| Crystal | System | Theory | Remark | Result |
|---|---|---|---|---|
| gas-phase protolysis Al(CH3CH(CH3)O)(CH3)2 + HCl → Al(CH3CH(CH3)O)(CH3)Cl + CH4 | - | ωB97M-V//ωB97X-D3(BJ) | - | ΔrH(298 K) -167.1 kJ mol⁻¹; Gibbs free energy of the products relative to the reactants at 100 °C and 1 bar -156.4 kJ mol⁻¹; Gibbs free energy of the products relative to the reactants at 200 °C and 1 bar -153.6 kJ mol⁻¹; Gibbs free energy of the products relative to the reactants at 300 °C and 1 bar -150.7 kJ mol⁻¹; Gibbs free energy of the products relative to the reactants at 400 °C and 1 bar -147.6 kJ mol⁻¹ |
| clean (0001) surface of ruthenium | HfI4 adsorbed on a full inhibitor layer of acetylacetone (enol) (bound by Hacac → C5H7O2* + ½ H2; 2.5 per nm²), less one molecule per cell,, lateral cell area 1.57 nm², under 10 Pa of gas | transition-state theory on r2SCAN+rVV10 | not checked against measurements; with estimated vibrations | base-10 logarithm of the equilibrium fractional coverage of the intact adsorbate at 250 °C, without reactions 0.0 |
| free pair of neutral chromium and tungsten atoms | most stable electronic state found, E = 0 for the dissociated atoms | scalar-relativistic r2SCAN | not checked against measurements; lacks spin-orbit coupling, which matters here | energy relative to the separated atoms at R = 1 Å 120.7 eV; energy relative to the separated atoms at R = 1.1 Å 69.36 eV; energy relative to the separated atoms at R = 1.2 Å 38.74 eV; energy relative to the separated atoms at R = 1.3 Å 20.49 eV; energy relative to the separated atoms at R = 1.4 Å 9.856 eV; energy relative to the separated atoms at R = 1.5 Å 3.939 eV |
| amorphous Si3N4 with 4.3 NH2 and 4.3 NH per nm² | RuO4 adsorbed on a full inhibitor layer of benzenethiol (bound by PhSH + NH2* → C6H5S* + NH3; 3.4 per nm²), 1.16 nm² cell | rev-vdW-DF2//r2SCAN+rVV10 | not checked against measurements; one patch of a glass that a learned potential made; the slab has a lower form | ΔE_ads for the molecularly adsorbed state (negative = stable) -0.30 eV |